Q: What does r²SCAN+rVV10 give for NaZnScTe3 (Cmcm)?
A: The density ρ is 5.10 g/cm³, the formation energy with respect to competing phases is 54 meV/atom and the cohesive energy is 3.49 eV/atom.

Task: estimate the HSE06 result for cesium zirconium iodide (Fm-3m).
Answer: computed direct band gap 2.63 eV

Q: What does r2SCAN give for CeCoSi2 (Cmcm) (remark: the magnetic order is undecided)?
A: The net magnetization is 0.00 Bohr magnetons per atom.

Task: estimate the HSE06 result for SrCaNCl (R3m).
Answer: computed electronic band gap 3.18 eV

Task: estimate the r2SCAN result for Ge3SeS2 (P3m1).
Answer: computed direct band gap 0.73 eV

Q: What does r²SCAN+rVV10 give for Th2SbTe (Fm-3m)?
A: The density ρ is 10.42 g/cm³, the formation energy with respect to competing phases is 39 meV/atom, the cohesive energy is 5.64 eV/atom and the D(E_F) is 0.60 per eV per atom.

Task: estimate the HSE06 result for Li2PdCl4 (C2/m).
Answer: computed electronic band gap 2.41 eV

Task: estimate the LDA result for HfMo3N4 (P-3m1).
Answer: TD-DFT reflectivity R at λ = 58.4 nm 23.8 %, TD-DFT reflectivity R at λ = 30.4 nm 3.33 %, 1/α at 58.4 nm (TDDFT) 5.4 nm and 1/α at 30.4 nm (TDDFT) 6.4 nm

Q: What does r²SCAN+rVV10 give for YBi2Te (P4/nmm)?
A: The density ρ is 8.45 g/cm³, the formation energy with respect to competing phases is 133 meV/atom, the cohesive energy is 3.75 eV/atom and the D(E_F) is 0.66 per eV per atom.

Q: What does r²SCAN, from the optical spectrum give for CaPtCd (P-62m) (wavelength: 633, thickness: 10)?
A: The Drude plasma energy ħω_p is 4.49 eV.

Task: estimate the r²SCAN+rVV10 with independent particles and HSE06's gap, where absorption reaches 1 per μm result for Ca4SbCl5 (C2/m) (remark: by direct transitions alone, 0.04 eV above the indirect gap).
Answer: threshold energy hν for an absorption coefficient of 1 per micron 1.89 eV

Task: estimate the r2SCAN result for Chevrel-phase lead molybdenum sulfide (remark: the magnetic order is undecided).
Answer: net magnetization 0.10 Bohr magnetons per atom

Task: estimate the r²SCAN+rVV10 result for Cs2AgRhCl6 (Fm-3m).
Answer: electron DOS mass 0.98 m_0, m*_e along the lightest axis 0.47 m_0, largest principal value of the conduction-band effective mass tensor 0.47 m_0, vertical energy gap from the conduction band edge to the next band up 1.87 eV, valence-band DOS effective mass 15.48 m_0 and hole effective mass in the lightest direction 4.92 m_0

Q: What does r²SCAN+rVV10 give for CdZrO3 (Pnma)?
A: The average volume per atom is 12.5 A^3/atom.

Task: estimate the r²SCAN+rVV10 result for In(OH)F2 (Pnma).
Answer: computed direct band gap 3.31 eV

Q: What does r2SCAN give for ZrPtGe (F-43m)?
A: The computed electronic band gap is 1.35 eV.

Q: What does r²SCAN+rVV10 give for TlBiF4 (C2/m)?
A: The formation energy is -2.42 eV/atom.

Q: What does r²SCAN+rVV10 give for BeBrCl (Cmc2_1)?
A: The density ρ is 3.08 g/cm³, the formation energy with respect to competing phases is 5 meV/atom and the cohesive energy is 3.64 eV/atom.

Q: What does r²SCAN+rVV10 give for Lu2AgCuTe4 (Cm)?
A: The low-frequency dielectric constant is 16.1.

Task: estimate the HSE06 result for KTiPSe5 (C2/m).
Answer: computed direct band gap 1.76 eV

Task: estimate the r2SCAN result for MgRuSb (F-43m).
Answer: density ρ 6.90 g/cm³, formation energy with respect to competing phases 201 meV/atom, cohesive energy 3.68 eV/atom and D(E_F) 0.61 per eV per atom

Task: estimate the HSE06 result for vacancy-ordered double perovskite potassium hexachloropalladate(IV) (Fm-3m).
Answer: computed electronic band gap 2.25 eV

Q: What does r2SCAN give for NaMnZnGe2 (P4/nmm)?
A: The RMS Fermi velocity v_F,rms is 6.80 10⁵ m/s.

Task: estimate the r²SCAN+rVV10 result for Li2SeI6 (C2/m).
Answer: formation energy -0.52 eV/atom

Q: What does r2SCAN give for Hg3Nb3O9Se (I-42d)?
A: The formation energy is -2.01 eV/atom.

Q: What does r²SCAN+rVV10 give for Cr2Se2IBr (Ama2)?
A: The hole effective mass in the heaviest direction is 8.78 m_0, the splitting between the top two valence bands at the VBM is 0.46 eV, the closest approach in energy of the next band to the lowest conduction band in the vicinity of the CBM is 0.08 eV and the minimum VB1–VB2 splitting over states near the VBM is 0.14 eV.

Task: estimate the r2SCAN result for NaAl2Ge (Cmcm).
Answer: RMS Fermi velocity v_F,rms 7.00 10⁵ m/s and intermediate-to-minimum plasma frequency ratio 3.5

Q: What does PBEsol give for LiCaLaIr3 (R3m)?
A: The formation energy is -0.42 eV/atom.

Task: estimate the r2SCAN result for W2Ir3Zn (P-6m2).
Answer: formation energy -0.22 eV/atom

Task: estimate the linear response in PBEsol result for TiNb3CuGe (C2).
Answer: electron-phonon coupling strength 0.41

Task: estimate the HSE06 result for AuPO3 (C222_1).
Answer: computed electronic band gap 3.30 eV

Task: estimate the r2SCAN result for Na2Pt2B (Pbam).
Answer: density ρ 9.33 g/cm³, formation energy with respect to competing phases -85 meV/atom, cohesive energy 4.37 eV/atom and D(E_F) 0.15 per eV per atom